Computed values

## tetragonal ordered InSb0.5As0.5 in P-4m2
DFT (PBEsol) results
bulk modulus B_0: 48 GPa

## cubic Ru3Pt in Pm-3m
DFT (r2SCAN) results
bulk modulus B_0: 323 GPa

## orthorhombic ordered Ga0.5Al0.5N in Pmn2_1
MACE-MPA-0+D3(BJ) (machine-learned potential) results
bulk modulus B_0: 182 GPa

## 4H-Ge
DFT (PBEsol) results
bulk modulus B_0: 64 GPa
expt.: Ge (4-coordinated, Fd-3m): bulk modulus 75 GPa